[r2SCAN] monoclinic La2CaF8 [C2/m, No. 12]: r.m.s. amplitude of vibration of fluorine parallel to the a axis at 298 K = 0.117 Å, rms displacement u_rms of F along [010] at T = 298 K = 0.099 Å, square root of the c-axis mean-square displacement (MSD) of F at 298 K = 0.112 Å
[r2SCAN] 6H-zinc selenide: largest linear electro-optic coefficient = 2.79 pm/V, maximum n³r = 45.1 pm/V, max. EO figure of merit n³r/ε_r (ε_r parallel to the field) = 4.74 pm/V
[r2SCAN] monoclinic CdCa2TeO6 [P2_1/c, No. 14]: ε(0) = 15.1
[r2SCAN] orthorhombic Ca2BN2H [Pnma, No. 62], for T = 300 K: size of cubic forces relative to harmonic forces in per cent for classical thermal motion = 17, Γ_4ph as a percentage of Γ_total for heat-carrying phonons = 15, coherence contribution to lattice thermal conductivity in percent = 6
[r2SCAN+U] tetragonal VMnMg6O8 [P4/mmm, No. 123], for T = 600 K: frequency below which phonons contribute 50% of κ_L in 100 nm grains = 160 cm-1, frequency below which phonons contribute 90% of κ_L in 100 nm grains = 365 cm-1
[r2SCAN+U+rVV10] monoclinic CrMn5O12 [C2/m, No. 12], for T = 300 K: lattice thermal conductivity κ_L = 55 W/mK, κ_lat without phonon-isotope scattering = 55 W/mK, lattice thermal conductivity κ_L for 100 nm grains = 33 W/mK, thermal diffusivity of the lattice = 20 mm²/s, volumetric heat capacity at constant volume = 2.73 MJ/(m³ K), heat-capacity-weighted anharmonic linewidth (% of frequency) = 0.61
[HSE06] tetragonal Cu2Ca3O4Cl2 [I4/mmm, No. 139]: optical permittivity ε_opt = 4.12, refractive index = 2.03, linear birefringence = 0.212, reflectance in the transparent region below the gap = 0.116, electronic contribution to the polarizability = 19.3 Å³ per formula unit
[r2SCAN + SOC] orthorhombic ZrAg2BaS4 [I222, No. 23], electron carriers (remark: The undoped crystal's own electrons and holes change the coefficient by 10 μV/K or more up to 10¹⁸ per cm³ at 900 K, and the second set's often at heavier doping and lower temperature too. Those values hang on the gap, and on giving electrons and holes the same relaxation time. r2SCAN usually makes a gap too narrow. HSE06 gives these bands a gap of 1.59 eV): Seebeck coefficient S at T = 300 K and doping concentration 1e+18 cm⁻³ = -522 μV K⁻¹, Seebeck coefficient S at T = 300 K and doping concentration 1e+19 cm⁻³ = -326 μV K⁻¹, Seebeck coefficient S at T = 300 K and doping concentration 1e+20 cm⁻³ = -148 μV K⁻¹, Seebeck coefficient S at T = 300 K and doping concentration 1e+21 cm⁻³ = -55 μV K⁻¹
[r2SCAN] triclinic Sr2BaSi3O9 [P-1, No. 2]: average Ba vibrational frequency ω_av = 91 cm-1, average Sr vibrational frequency ω_av = 141 cm-1, average Si vibrational frequency ω_av = 582 cm-1, average O vibrational frequency ω_av = 480 cm-1
[r2SCAN+rVV10] ZnBeTe2 [P-4m2]: per-axis rms displacement of Zn atoms from equilibrium at 0 K = 0.047 Å, per-axis rms displacement of Be atoms from equilibrium at 0 K = 0.072 Å, per-axis rms displacement of Te atoms from equilibrium at 0 K = 0.038 Å
[HSE06 + SOC] monoclinic Ga2S3 (gallium(III) sulfide) [Cm, No. 8], hole-type charge carriers: Seebeck coefficient S at T = 600 K and doping concentration 1e+18 cm⁻³ = 698 μV K⁻¹, Seebeck coefficient S at T = 600 K and doping concentration 1e+19 cm⁻³ = 499 μV K⁻¹, Seebeck coefficient S at T = 600 K and doping concentration 1e+20 cm⁻³ = 302 μV K⁻¹, Seebeck coefficient S at T = 600 K and doping concentration 1e+21 cm⁻³ = 115 μV K⁻¹
[r2SCAN] cubic Ag3Ge5P6 [I-43m, No. 217]: average Ag vibrational frequency ω_av = 87 cm-1, average Ge vibrational frequency ω_av = 178 cm-1, average P vibrational frequency ω_av = 300 cm-1
[r2SCAN] tetragonal Ta2B (ditantalum boride) [I4/mcm, No. 140]: K = 260 GPa
[r2SCAN] Lu3Y5O12 [P1] (remark: signs depend on the cell's orientation): piezo constant e11 = 0.01 C/m2, piezo constant e12 = -0.01 C/m2, piezo constant e13 = 0.00 C/m2, piezo constant e14 = 0.00 C/m2, piezo constant e15 = 0.00 C/m2, piezo constant e16 = 0.00 C/m2
[r2SCAN + SOC] TiAsTe [Immm] (remark: The undoped crystal's own electrons and holes change the coefficient by 10 μV/K or more up to 10²¹ per cm³ at 300 K, up to 10²¹ at 600 K and up to 10²¹ at 900 K, and the second set's often at heavier doping and lower temperature too. Those values, of which some even have their sign reversed, hang on the overlap, and on giving electrons and holes the same relaxation time. r2SCAN can close a real gap. HSE06 gives these bands no gap): undoped conductivity σ along lattice vector a divided by scattering time τ at 300 K = 61 ×10¹⁸ per Ω m s, undoped conductivity σ along lattice vector a divided by scattering time τ at 600 K = 64 ×10¹⁸ per Ω m s, undoped conductivity σ along lattice vector a divided by scattering time τ at 900 K = 69 ×10¹⁸ per Ω m s, undoped electrical conductivity over relaxation time along the b axis at 300 K = 21 ×10¹⁸ per Ω m s, undoped electrical conductivity over relaxation time along the b axis at 600 K = 30 ×10¹⁸ per Ω m s, undoped electrical conductivity over relaxation time along the b axis at 900 K = 45 ×10¹⁸ per Ω m s
[r2SCAN] rhombohedral V2Mg2BaO8 [R-3, No. 148], for T = 600 K: Λ_median of heat-carrying phonons = 3.4 nm, median heat-carrier speed = 2.6 km/s, median heat-carrier lifetime = 1.2 ps